Calculated properties

Compound & Symmetry & System & Method & Remark & Result & measured \\
\hline
ordered CdS0.8Se0.2 & Cm & - & WC & - & harmonic mean of the directional hole effective masses 0.269 mₑ & - \\
SiCN2H5BrCl2 & Pmm2 & at p = 1 GPa & LDA & - & harmonic mean of the directional hole effective masses 0.186 mₑ & - \\
ordered Mg0.5Zn0.5O & P3m1 & (0001) biaxial strain, ε = +0.8% & PBE & - & harmonic mean of the directional hole effective masses 0.985 mₑ; strain energy per atom 1.008 meV atom⁻¹; mean in-plane stress (negative in compression) 1.566 GPa & - \\
InGa4AlN6 (indium gallium aluminum nitride) & P3m1 & -3% strain along [0001], no Poisson relaxation & MS2 & - & harmonic mean of the directional hole effective masses 0.658 mₑ & - \\
GaAl2P3 & P3m1 & on the lattice of InAl2P3 & PBEsol & - & harmonic mean of the directional hole effective masses 0.255 mₑ & - \\
InAl3P2As2 & Pm & +1.6% biaxial strain in the (001) plane & MS2 & - & harmonic mean of the directional hole effective masses 0.250 mₑ & - \\
ordered Ba0.5Ca0.5HfO3 & Fm-3m & - & vdW-DF-cx & doubtful & harmonic mean of the directional hole effective masses 1.212 mₑ & - \\
ordered Sc0.25Ga0.75N & Pm & - & PBEsol & doubtful & harmonic mean of the directional hole effective masses 0.530 mₑ & - \\
AlAsPY & R3m & - & SCAN & - & harmonic mean of the directional hole effective masses 0.407 mₑ & - \\
AsGaP2S6 & R3 & - & rVV10 & - & harmonic mean of the directional hole effective masses 0.944 mₑ & - \\
LiNbO3-type lithium metatantalate & - & -2% strain applied along the [11-20] axis & PBEsol & - & harmonic mean of the directional hole effective masses 1.748 mₑ; strain energy per atom 2.890 meV atom⁻¹; applied uniaxial stress (σ > 0 for tension) -4.073 GPa & - \\
CaAl2HfO6 (calcium aluminum hafnium oxide) & P4/mmm & - & PBE & doubtful & harmonic mean of the directional hole effective masses 0.826 mₑ & - \\
YScInN3 (yttrium scandium indium nitride) & Cm & [001]–[010] shear strain: +4.5% & mBJ & - & harmonic mean of the directional hole effective masses 0.566 mₑ & - \\
Ga5PAs4 & R3m & +1% biaxial strain in the (0001) plane & r2SCAN+D3(BJ) & - & harmonic mean of the directional hole effective masses 0.112 mₑ & - \\
ordered Ti0.5Zr0.5O2 & R-3m & at p = 10 GPa & PBEsol & - & harmonic mean of the directional hole effective masses 0.719 mₑ & - \\
MgZn2O3 (magnesium zinc oxide) & Imm2 & - & PBEsol & doubtful & harmonic mean of the directional hole effective masses 0.660 mₑ & - \\
ordered In0.5Al0.5N & P-4m2 & - & PBE+D3(BJ) & - & harmonic mean of the directional hole effective masses 0.343 mₑ; arithmetic mean of the Voigt and Reuss shear moduli 78.64 GPa; modulus of elasticity (Hill average) 202.6 GPa; second-order elastic constant C11 295.4 GPa; second-order elastic constant C12 54.97 GPa & - \\
Ga3SSe2 & - & 2D slab & r2SCAN+D3(BJ) & doubtful & harmonic mean of the directional hole effective masses 2.947 mₑ & - \\
Pb6SSe2Te3 & P3m1 & - & rev-vdW-DF2 & - & harmonic mean of the directional hole effective masses 0.603 mₑ & - \\
VCoSi & F-43m & - & PBEsol & - & harmonic mean of the directional hole effective masses 0.693 mₑ & - \\
SnZnO2 & Cmc21 & - & rev-vdW-DF2 & - & harmonic mean of the directional hole effective masses 0.645 mₑ & - \\
γ-copper monoiodide & F-43m & - & PBEsol+D3 & - & harmonic mean of the directional hole effective masses 0.408 mₑ & hole mass 1.4 m_e (from emission band temperature shift, exciton-electron collision emission) \\
ordered Ga0.75Al0.25As & Pmm2 & (100) biaxial strain, ε = +1% & PBE & - & harmonic mean of the directional hole effective masses 0.067 mₑ; strain energy per atom 2.015 meV atom⁻¹; mean in-plane stress (negative in compression) 1.360 GPa & - \\
ordered GeS0.25Se0.25Te0.5 & Pm & - & GLLB-SC & - & harmonic mean of the directional hole effective masses 0.208 mₑ & - \\